Calculated properties

formula, space group, case, lab value, theory, remark, result
Sn3Ge6SeS5Te3, P31m, -, -, PET-OMAD-S (machine-learned potential), -, mean atomic volume 23.4 Å³ per atom
V3Al3N8, R3, -, -, revTPSS, doubtful: it includes the strain energy of another functional's geometry, heat of formation -0.75 eV/atom
zinc-blende cadmium(II) sulfide, F-43m, "(110)-oriented surface, 18.8 Å film", CdS (P63mc): electron affinity 4.5 eV, PBE0@PBE, -, electron affinity (EA) 4.16 eV
Ca6PBiCl6, P4/mmm, "neutral Cl vacancy (site 2 of 3), 28-atom cell", -, PBE, -, total spin magnetic moment of the cell 1.006 μ_B; max. atomic spin moment m_s 0.039 μ_B
gallium(III) antimonide, I-4m2, "V_Ga^{×} defect, under +3% of biaxial strain in the (001) plane, 32-atom cell", -, PBEsol, -, average outward displacement of the defect's nearest neighbors -0.314 Å; maximum atomic displacement in the host lattice 0.332 Å
HfTaSe4, P2/m, -, -, PBE+D3(BJ), -, lattice constant a 6.088 Å; b-axis lattice constant 3.561 Å; c 6.191 Å; mass density 8.354 g/cm^3; ⟨d_NN⟩ 2.613 Å; β angle of the conventional unit cell 90.09 deg
Al5GaP6, Pmm2, -, -, GW (G0W0 from PBE), -, computed electronic band gap 2.27 eV
zinc-blende AlAs, F-43m, "neutral Cu interstitial, 54-atom cell, As-rich", -, PBEsol, doubtful: it includes the strain energy of another functional's geometry, formation energy 1.86 eV